DFT results

PBEsol gives the band of the bend of OH bonded to Hf and Si (mixed with the Si-O stretch of OH bonded to Si; bend of OH bonded to Si; 2 modes per cell) at the reacting site before the step Hf-O-H* + SiH3(NiPr2) → Hf-O-SiH3* + HNiPr2 (earlier: HfCl4 binds at O-H and loses Cl as HCl, then H2O replaces the grafted group's Cl with OH, releasing HCl (three times)) on (101) surface of α-cristobalite SiO2 with 4.9 Q³ silanols/nm² (computational cell 1.6 nm² in area) (remark: not checked against measurements; rough, from few k-points) an IR band intensity per simulation cell (sum over both field directions parallel to the surface) of 430 km/mol.